Task: estimate the PBEsol result for Sn₄PbSe₅ (I4/m, tetragonal) (under 4 GPa pressure).
Answer: atomic volume 25.1 Å^3/atom

Task: estimate the r2SCAN result for YGaF6 (Fm-3m) (+2% biaxial strain in the (001) plane, other dimensions held).
Answer: average distance from each atom to its closest neighbor 1.938 Å, shortest Y–neighbor distance in the first coordination shell 2.173 Å and d_max from Y to its first coordination shell 2.216 Å

Task: estimate the LMBJ result for scheelite HfGeO₄.
Answer: theoretical VBM–CBM gap 6.41 eV

Task: estimate the SevenNet-l3i5 (machine-learned potential) result for Au₂Ag₂SnSb (I4mm, tetragonal).
Answer: bulk modulus B0 90 GPa

Q: What does PBEsol give for Li₂Be₂PAs (P-6m2, hexagonal)?
A: The second-order elastic constant C13 is 14.36 GPa, the second-order elastic constant C33 is 47.46 GPa, the second-order elastic constant C44 is 23.80 GPa, the Poisson's ratio (Hill) is 0.194, the vL (polycrystal) is 6.454 km s⁻¹ and the shear sound speed (polycrystalline) is 3.979 km s⁻¹.

Task: estimate the HSE06 result for Zr₂N₂Te (P6₃/mmc, hexagonal) (under 5 GPa pressure).
Answer: theoretical VBM–CBM gap 0.00 eV

Task: estimate the rSCAN result for IrGa (P6₃/mmc, hexagonal).
Answer: density of states N(E) averaged over approximately EF ± 0.2 eV 0.203 states/eV per atom and average Fermi velocity 5.787 10⁵ m/s

Q: What does r2SCAN give for Ag₃SbS₂Te₂ (C2, monoclinic)?
A: The formation energy per atom is -0.11 eV atom⁻¹.

Q: What does r2SCAN+SOC give for B5N2As3 (R3m)?
A: The atomic volume is 10.6 Å^3/atom.

Q: What does HSE06 give for NiAuBi3 (P21/m)?
A: The density of states N(E) averaged over approximately EF ± 0.2 eV is 0.364 states/eV per atom.

Q: What does PBEsol give for Zr₃In (Pm-3n, cubic)?
A: The bulk modulus B0 is 106 GPa.

Task: estimate the HSE06 result for SnGe₈Si₃ (Pmm2, orthorhombic).
Answer: conduction-band effective mass 0.27 m_e